Q: What does r2SCAN + SOC give for YCuMnTe3 [Cmcm]?
A: The μ_orb of Mn (spins ∥ b) is 0.038 Bohr magnetons and the orbital magnetic moment of manganese with spins along c is 0.032 Bohr magnetons.

Task: estimate the r2SCAN with HSE06 band edges result for a vanadium-for-zirconium substitution in Sr6ZrO8 [Fm-3m] (growth conditions giving the lowest defect formation energy).
Answer: formation energy (charge +1, Fermi level at VBM) -1.69 eV, formation energy (charge 0, Fermi level at VBM) 1.22 eV, formation energy (charge -1, Fermi level at VBM) 4.99 eV and formation energy (charge -2, Fermi level at VBM) 9.80 eV

Q: What does DFT-r2SCAN give for Sm2Mo2C3 [C2/m]?
A: The ΔH_f is -0.36 eV/atom.

Q: What does DFT-r2SCAN give for Bi2CoO5 [C2/c]?
A: The Curie-Weiss temperature θ_CW is -134 K.

Q: What does DFT-r2SCAN give for SnO(SeO3) [Ima2] (for T = 300 K)?
A: The lattice thermal conductivity along the a axis is 3.6 W/mK, the phonon thermal conductivity along b is 1.4 W/mK and the c-axis lattice thermal conductivity is 2.5 W/mK.

Q: What does DFT-r2SCAN give for Tm/AlGaN2(10-10)?
A: The interfacial energy γ is -3.56 J/m^2.

Task: estimate the r2SCAN with HSE06 band edges result for Mo on V's site in YVO4 [I41/amd] (in the growth that favours it most) (remark: further charges may be stable).
Answer: formation energy (charge +1, Fermi level at VBM) -3.14 eV and formation energy (charge 0, Fermi level at VBM) 0.33 eV

Q: What does DFT-r2SCAN give for hafnium pyroarsenate [C2/c]?
A: The valence-band Fröhlich constant is 6.77.

Q: What does DFT-r2SCAN give for Y4RuIn3 [P4/mmm]?
A: The ρλ product along the least favorable axis is 25.6 ×10⁻¹⁶ Ω m².

Q: What does DFT-r2SCAN give for the 193Ir Mössbauer spectrum of BiZn2IrO8 [Cmmm]?
A: The ΔE_Q(Ir) is -2.57 mm/s, the iridium electric field gradient (V_zz) is -14.6 ×10²¹ V/m² and the asymmetry parameter of the electric field gradient at Ir is 0.94.

Task: estimate the DFT-r2SCAN result for the 193Ir nuclear gamma resonance (NGR) spectrum of Zr2RhIr [Cmcm].
Answer: ΔE_Q(Ir) 3.15 mm/s, iridium electric field gradient (V_zz) 19.6 ×10²¹ V/m² and asymmetry parameter of the electric field gradient at Ir 0.53

Q: What does r2SCAN+rVV10 give for Cu3NbSe4(100)/RuP2(101)?
A: The ideal work of separation (W_sep) is 0.89 J/m^2 and the interface dipole Δ is 0.14 eV.

Task: estimate the HSE06 + SOC result for Ba3AsN [C2/m].
Answer: 900 K thermoelectric power (TEP) without doping -41 uV/K

Q: What does r2SCAN+rVV10 give for Y4RhBr5 [C2/m]?
A: The ΔH_f is -1.64 eV/atom.

Q: What does r2SCAN + SOC give for C11H9CuIN3O [P-1] (remark: The undoped crystal's own electrons and holes change the coefficient by 10 μV/K or more up to 10¹⁹ per cm³ at 900 K, and the second set's often at heavier doping and lower temperature too. Those values, of which some even have their sign reversed, hang on the gap, and on giving electrons and holes the same relaxation time. r2SCAN usually makes a gap too narrow. HSE06 gives these bands a gap of 2.62 eV; The holes are so heavy that they may hop rather than move in bands, which the calculation assumes)?
A: The intrinsic thermopower at 600 K with a scattering rate proportional to the density of states is -1136 uV/K.

Task: estimate the r2SCAN + SOC result for wurtzite manganese selenide.
Answer: magnetocrystalline anisotropy K 0.021 MJ/m³ and MAE 0.0067 meV per magnetic atom

Task: estimate the DFT-r2SCAN result for ScZrPtGa [Amm2].
Answer: asymmetry parameter of the electric field gradient at Zr 0.09

Q: What does r2SCAN+rVV10 with HSE06 band edges give for the point defect O_F in Te2O3F2 [P-1] (Wyckoff 2i, x = 0.18, y = 0.46, z = 0.71, growth conditions giving the defect its lowest formation energy) (remark: further charges may be stable)?
A: The defect formation energy E^f for a mid-gap Fermi level is 0.44 eV.

Task: estimate the DFT-r2SCAN result for Sc3TiCo2 [Cmcm].
Answer: mean spins by Hirshfeld partitioning (Co) 0.39 μB

Q: What does r2SCAN+rVV10 give for AlInAs2(001) [zincblende (100)]/Li3N(10-10)?
A: The ideal work of separation (W_sep) is 1.71 J/m^2, the shortest nearest-neighbor distance across the interface is 1.80 Å and the interface dipole Δ is 2.02 eV.

Q: What does r2SCAN + SOC give for SnVSe2 [P63/mmc]?
A: The m_orb(Se) for M ∥ a is 0.002 Bohr magnetons, the orbital moment μ_L of V with magnetisation parallel to [120] is -0.002 Bohr magnetons and the orbital moment μ_L of Se with magnetisation parallel to [120] is 0.002 Bohr magnetons.

Task: estimate the DFT-r2SCAN result for YScPt2Ga2 [P-3m1].
Answer: platinum electric field gradient (V_zz) 39.5 ×10²¹ V/m² and asymmetry parameter of the electric field gradient at Pt 0.00

Task: estimate the r2SCAN+rVV10 result for AgCuZnSnTe4 [I-4].
Answer: root mean square atomic displacement (Sn, ∥ c, 298 K) 0.113 Å, u_rms of Sn perpendicular to c at 298 K 0.113 Å, root mean square atomic displacement (Te, ∥ c, 298 K) 0.115 Å and u_rms of Te perpendicular to c at 298 K 0.120 Å

Task: estimate the r2SCAN + SOC result for Ni2RhSe4 [Imma].
Answer: magnetocrystalline anisotropy K 0.021 MJ/m³ and MAE 0.0083 meV per magnetic atom

Q: What does DFT-r2SCAN give for Y3Au [Pnma]?
A: The gold electric field gradient (V_zz) is 29.3 ×10²¹ V/m², the asymmetry parameter of the electric field gradient at Au is 0.36, the magnitude of the Au quadrupole coupling constant is 387 MHz and the highest zero-field quadrupole resonance frequency of the Au nuclei is 198 MHz.

Task: estimate the r2SCAN+rVV10 with HSE06 band edges result for a KMgH3(100)/LaYO3(100) junction.
Answer: E_v(KMgH3) - E_v(LaYO3) 1.18 eV and E_c(KMgH3) - E_c(LaYO3) -1.49 eV

Q: What does r2SCAN + SOC give for manganese aluminum [Pmma]?
A: The magnetocrystalline anisotropy K is 0.33 MJ/m³ and the MAE is 0.058 meV per magnetic atom.
In the lab, MnAl (L1_0, P4/mmm) shows a magnetic anisotropy constant of 1.7 MJ/m³ (298 K).

Q: What does DFT-r2SCAN give for Yb2RhOsO6 [C2/m]?
A: The asymmetry parameter of the electric field gradient at Rh is 0.68, the osmium electric field gradient (V_zz) is 14.2 ×10²¹ V/m², the asymmetry parameter of the electric field gradient at Os is 0.62, the magnitude of the Os quadrupole coupling constant is 295 MHz and the highest zero-field quadrupole resonance frequency of the Os nuclei is 157 MHz.

Q: What does DFT-r2SCAN give for Sr2BN2Br [R-3m] (at 600 K)?
A: The four-phonon share of heat-carrying phonon scattering in per cent is 23 and the percentage of lattice thermal conductivity from wave-like tunnelling is 6.

Task: estimate the r2SCAN+rVV10 shifted to the HSE06 gap result for RbAuTe2 [P4/mbm].
Answer: coefficient of direct absorption for 589 nm light 31 per μm

Task: estimate the r2SCAN + SOC result for BiPdSbO6 [P-31c] (remark: The undoped crystal's own electrons and holes change the coefficient by 10 μV/K or more up to 10¹⁸ per cm³ at 900 K, and the second set's often at heavier doping and lower temperature too. Those values hang on the gap, and on giving electrons and holes the same relaxation time. r2SCAN usually makes a gap too narrow. HSE06 gives these bands a gap of 2.10 eV).
Answer: undoped conductivity σ divided by scattering time τ at 600 K 3.2e-05 ×10¹⁸ per Ω m s

Task: estimate the G₀W₀@HSE06 result for CsCu2I3 [Cmcm] (cell and ions relaxed in r2SCAN+rVV10).
Answer: calculated VBM–CBM gap 4.13 eV